Calculated properties

- CdPt2Sr2 (space group No. 71), (100) facet, 9.1 Å thick film: GGA-PBEsol work function 3.05 eV
- GeS6SrTe (space group No. 149), (11-20) facet, 12.7 Å thick film: HSEsol (remark: doubtful: the cells may differ in a second way, such as a distortion that only some of them made, so their differences needn't come from the stated change) computed smallest direct gap 2.491 eV
- AgBiCl2O (space group No. 63), nanosheet, 1-layer-thick film: HSE06@PBE computed smallest direct gap 2.608 eV
- CNb2S MAX phase (space group No. 194), (11-20) facet, 4.9 Å thick film: GGA-PBEsol density of states within about 0.2 eV of the Fermi level 0.494 states/eV per atom
- CdIn (space group No. 129), (110) facet, 8.9 Å thick film: GGA-PBEsol surface energy 0.53 J/m2
- layered hexagonal AlN (space group P63/mmc), neutral N vacancy, 32-atom cell: GGA-PBE mean outward shift of the defect site's first shell of neighbours -0.014 Å, largest shift of a host atom 0.107 Å
- CsS2Sb (space group No. 14), Cl replacing S (6-fold site), with 12.5% chlorine: HSE06@PBE (remark: doubtful) computed widest gap near the Fermi level 1.200 eV
- Ta3Nb3C4P2 (space group R32): GGA-PBE (remark: doubtful: the cell and its end members may not have kept one structure) energy of mixing from TaNbC2 and TaNbP2 in the P-6m2 structure 222.9 meV/atom